Simulation summary

free-standing wz-GaN(10-10) (bulk space group P6_3mc, thickness of 6 cation layers), 2×1 supercell, 2 HF adsorbed on each surface per 33 Å² cell; r2SCAN+rVV10 (remark: not checked against measurements); surface stress along the cell's 6.37 Å edge (positive if tensile): -0.42 N/m; surface stress perpendicular to the cell's 6.37 Å edge (positive if tensile): 0.03 N/m; magnitude of the shear surface stress along the cell's 6.37 Å edge: 0.00 N/m